According to DFT-r2SCAN, interfacial diffusion of W at the Rh(111)/α-Al$_{2}$O$_{3}$(0001) coincidence interface with Al termination (coincidence-site match of 3:1 surface cells, θ = 30°, Al$_{2}$O$_{3}$ strain -2.2%, -2.2%) (remark: this method missed its lab check; an idealized interface; the cell's two interfaces act on each other across the thin layer) has a migration barrier of the W_Rh–V_Rh complex in the [$\bar{1}$01] direction of 2.26 eV and a migration barrier of the W_Rh–V_Rh complex in the [1$\bar{2}$1] direction of 2.26 eV.